{"formula": "scandium telluride (ScTe2)", "sg": "Immm, No. 71", "xc": "r2SCAN+rVV10", "net magnetic moment μ [μ_B/atom]": 0.00}
{"formula": "AlCoYLaO6", "sg": "P2_1, No. 4", "case": "(010) slab, without spin polarization", "xc": "r²SCAN", "remark": "may be polar", "γ_surf [J/m²]": 1.69}
{"formula": "TcSn5HfCd5Ag12Te12Se12", "sg": "C2, No. 5", "xc": "r2SCAN+rVV10", "net magnetic moment μ [μ_B/atom]": 0.00}
{"formula": "BaNb2O6", "sg": "Pbam", "case": "interstitial H", "xc": "derived from HSE06, and from the study of a defect (r2SCAN, against HSE06's band edges)", "defect formation energy of hydrogen in the +1 charge state at the hydrogen donor transition level [eV]": 1.64}
{"formula": "platinum boride (Pt2B)", "sg": "R3m, No. 160", "case": "(02-21) slab", "xc": "r²SCAN", "γ_surf [J/m²]": 1.31}
{"formula": "ReZn16P7N24", "sg": "Pm, No. 6", "xc": "r2SCANh", "V/N [Å³/atom]": 10.6}
{"formula": "Ba6Sr7Hg(O2)14", "sg": "P-1", "xc": "r²SCAN", "calculated energy band gap [eV]": 2.26}
{"formula": "intermetallic Fe3Sn4", "sg": "C2/m, No. 12", "case": "(20-1) slab", "xc": "RPBE", "ΔE_O (RPBE) [eV]": 0.33, "RPBE E_ad(CO) [eV]": -1.00, "DFT-RPBE adsorption energy of atomic oxygen minus that of CO [eV]": 1.33}
{"formula": "Re3MnIr4", "sg": "Pmma", "xc": "r²SCAN", "modulus of rigidity [GPa]": 198, "Young's modulus (Y) [GPa]": 496}
{"formula": "Al2CS", "sg": "I-42d, No. 122", "xc": "r2SCAN+rVV10", "calculated lowest direct bandgap [eV]": 2.03}
{"formula": "Ir6Ru4Sb11Te9", "sg": "P1, No. 1", "xc": "r2SCAN+rVV10", "B_0 [GPa]": 128}
{"formula": "Cd4TaNb3O14", "sg": "R-3m", "case": "(0001) surface", "xc": "r²SCAN", "γ_surf [J/m²]": 1.27}